According to r2SCAN, a Li dopant on a Ga site (Li_Ga) in ordered Fe2Ga0.5Al2.5 (space group P4/mmm, No. 123) (1/4 substitution) (remark: doubtful) has a density of states within about 0.4 eV of the Fermi level of 0.450 states/eV per atom, a spin polarisation near the Fermi level of -30.82 %, a net spin moment of the cell of 10.98 μB and a largest spin moment on one atom of 2.518 μB.

According to HSE06, Au substituting for Al (12-fold site) in Fe5Al8 (space group I-43m) (1 in 16) (remark: doubtful) has a net spin moment of the cell of 20.38 μB.